The ligand transfer O* + SiF4 → O-SiF3* + F*, which hands F to a top Si atom (originally bonded to 4 O) on amorphous SiO2 with 1.4 free OH per nm² (1.45 nm² cell) was studied in ωB97M-V//r2SCAN+rVV10 (remark: not checked against measurements; one patch of a glass that a learned potential made; the site is in a strained three-membered ring; the surface is metastable, as it has a lower form), where its activation barrier relative to the adsorbed state equals 0.98 eV, its transition-state energy vs. reactants at infinite separation equals 0.48 eV, its Eb,rev equals 2.33 eV and its overall energy barrier (largest energy rise from any state to any later state) equals 0.98 eV.